Computed values

Formula	Symmetry	Functional	Result
W4Ni	I4/m, no. 87	DFT (PBEsol)	DOS near EF (about ±0.2 eV) 0.943 states/eV per atom
TaW3Co8	P-4m2, no. 115	hybrid DFT (HSE06)	DOS near EF (about ±0.4 eV) 0.487 states/eV per atom; spin polarization near the Fermi level 3.08 %; largest local magnetic moment (spin contribution) 2.106 μ_B